DFT results

bare Cu(111), reaction NiCp2 → C10H9Ni* + H* (by C-H scission; NiCp2 = bis(cyclopentadienyl)nickel) at a full inhibitor layer of aniline (bound by aniline → C6H6N* + ½ H2; 5.4 per nm²), less one molecule per cell,, 1.48 nm² cell; r²SCAN+rVV10; qB(reacting Cu, TS) from Bader charge analysis: 0.14 e; qB(reacting C, TS) from Bader charge analysis: -0.29 e; qB(reacting H, TS) from Bader charge analysis: -0.05 e